TASK gives an O vacancy plus added NH near the interface between amorphous HfO2 and the amorphous SiO2 beneath it (1.2 Å into the amorphous HfO2 from interface 1) (remark: one site in one model; a metastable level in HSE06; its depth differs with its charge; the same calculation in HSE06 missed its lab check) a (+1/0) charge transition level above the a-HfO2 VBM of 0.24 eV.

TASK predicts that hafnium on the aluminum site near the interface of a-HfO2 on a-Al2O3 (0.4 Å into the amorphous Al2O3 from interface 1, at a site bonded to 5 O) (remark: one site in one model; not converged with the cell's size; the same calculation in HSE06 missed its lab check) has a (+1/0) charge transition level above the a-HfO2 VBM of 4.04 eV and a (0/-1) charge transition level above the a-HfO2 VBM of 4.26 eV.